Computed values

With PBE0-D3(BJ)/SMD//B3LYP-D4, we obtain for the reaction of HF with Si(OSiH3)F2–OSiH3 (model compound for SiO2) that cleaves the Si–O linkage in aqueous solution (4 further explicit waters, etchant at 1 mol/L, associative path) (remark: this method missed its lab check; the change with temperature is unreliable) a log10 of the per-bond transition state theory rate in s⁻¹ at 80 °C in 1 M etchant of 3.3.
Calculations on the ligand transfer F* + AlCl(CH3)2 → CH3* + AlFCl(CH3), which hands CH3 to a top Li atom (originally bonded to 5 F) on (100) facet of LiF (1.18 nm² cell) with HSE06-D3(BJ)//r²SCAN+rVV10 (remark: not checked against measurements) yield a pre-reaction adsorption energy, negative for a bound state of -1.65 eV, a reaction energy at infinite separation of both reactants and products of 1.58 eV, a reaction energy from the separated reactants to the adsorbed products, before desorption of -0.21 eV and a ΔE_des of the gaseous product of 1.79 eV.
Calculations on *Mo(PF3)4 → *Mo(PF3)3 + *PF3 on the Si-terminated (112) facet of tetragonal-phase MoSi2 with harmonic transition-state theory on r²SCAN+rVV10//rev-vdW-DF2 (remark: the same calculation in rev-vdW-DF2 missed its lab check on barriers; the surface itself rearranges) yield a base-10 logarithm of the forward reaction rate constant in s⁻¹ at 200 °C of 8.8, a base-10 logarithm of the forward reaction rate constant in s⁻¹ at 300 °C of 9.6 and a base-10 logarithm of the forward reaction rate constant in s⁻¹ at 400 °C of 10.2.
Calculations on the reaction Mo(CO)6 → Mo(CO)5* + CO* at a full inhibitor layer of methanethiol (bound by MeSH → CH3S* + ½ H2; 7.8 per nm²), less one molecule per cell, on bare Mo(110) (1.54 nm² cell, gas at 10 Pa) with transition-state theory on r²SCAN+rVV10 (remark: not checked against measurements; from a constrained structure, not a true saddle; other bonds change too; the inhibitors move aside, over an unknown barrier; with estimated vibrations) yield a base-10 logarithm of the per-site net rate in s⁻¹ at 150 °C, assuming no competing reactions of -16.0, a base-10 logarithm of the per-site net rate in s⁻¹ at 250 °C, assuming no competing reactions of -13.6 and a base-10 logarithm of the per-site net rate in s⁻¹ at 350 °C, assuming no competing reactions of -12.0.
Calculations on the reaction O-H* + Hf(NO3)4 → O-Hf(NO3)3* + HNO3 on methylated amorphous SiO2 (a model of SiOCH), with 2.8 Si-CH3 and 1.4 OH per nm² (1.45 nm² cell) with HSE06-D3(BJ)//r²SCAN+rVV10 (remark: r2SCAN+rVV10 missed its lab check on barriers; one patch of a glass that a learned potential made; the saddle covers only an earlier part of the step; the slab may have a lower form) yield a surface reaction barrier starting from the adsorbed state of 0.38 eV and a ΔE‡ relative to the separated reactants of -0.60 eV.
With harmonic transition-state theory on RPBE//rev-vdW-DF2, we obtain for the surface dissociation step CCHCHCHC* + * → CCHCHCC* + H* on Al/Ni-terminated NiAl(110) (remark: a much lower path may exist) a base-10 logarithm of the forward reaction rate constant in s⁻¹ at 200 °C of -10.0, a base-10 logarithm of the forward reaction rate constant in s⁻¹ at 300 °C of -6.0, a base-10 logarithm of the forward reaction rate constant in s⁻¹ at 400 °C of -3.2 and a log10 k_b (s⁻¹ per site, unit coverages) at 300 °C of -0.1.
With CCSD(T)//ωB97X-D3(BJ), we obtain for SiH2ClBr → SiHClBr + H (gas phase) (remark: not checked against measurements) a ΔE_diss(0 K) of 3.87 eV.
Calculations on interstitial O at the Σ5 (210)[001] symmetric tilt grain boundary in fcc Cu (one O atom per 0.14 nm² of boundary, pulled along its normal at 0 K with the lateral lattice held, 30-site bicrystal 3.6 Å across at its narrowest with boundaries 12 Å apart, strain counted from the clean bicrystal's length, tension positive) with DFT-PBEsol (remark: not fully relaxed; a rearranged structure's, as it has already given way in part) yield a normal stress σ at a strain of 15% of 6.8 GPa.
With rev-vdW-DF2//r²SCAN+rVV10, we obtain for the reaction AsH3(g) → AsH2* + H* (dissociative adsorption) at the two atoms of one dimer (bare Ge and bare Ge) on clean Si0.5Ge0.5(001)-(2×1) surface of a layer commensurate with the silicon lattice (−2.0% in-plane strain) (2.36 nm² cell) (remark: r2SCAN+rVV10 missed its lab check on barriers; one random arrangement of the alloy) a barrier height referenced to the adsorbed state of 0.81 eV, a ΔE_TS with reactants at infinite separation as reference of 0.14 eV and a barrier for the reverse reaction of 1.53 eV.
With r²SCAN ΔSCF, we obtain for an O atom (neighbours Zn at 2.13 Å (which has 4 O), In at 2.16 Å (5 O), In at 2.16 Å (4 O), In at 2.28 Å (5 O); 2.83 Å from the defect) at an O vacancy (charge +2; the missing O was bonded to 3 In; nearest metals In at 2.2 Å, In at 2.3 Å, In at 2.4 Å, Zn at 2.8 Å and Ga at 3.4 Å) in a-InGaZnO4 (cooling rate 3 K/ps) (remark: not checked against measurements; a learned potential made the glass; includes a lasting rearrangement of the glass; without the cell's charged background, about 0.2 eV higher per unit of positive charge) an O 1s BE shift vs. mean O BE of the defect-free film of 0.70 eV.
Calculations on WF6 on unpassivated GaAs(110) (coverage 0.74 per nm², intact) with rev-vdW-DF2//r²SCAN+rVV10 (remark: the same calculation in r2SCAN+rVV10 missed its lab check) yield an adsorption energy (negative if bound) of -0.33 eV.
With r²SCAN on r²SCAN+rVV10 geometries, we obtain for reacted SiCl2 (turned into Cl2HOSi (with OH from the slab, on Al)) on amorphous Al2O3 with 7.2 OH groups/nm² (coverage 0.90 per nm²) (remark: one small patch, and a learned potential made the glass; the surface is metastable, as it has a lower form; other products may be lower) a vacuum-level shift upon adsorption (vs. the adsorbate-free surface) of 0.51 eV.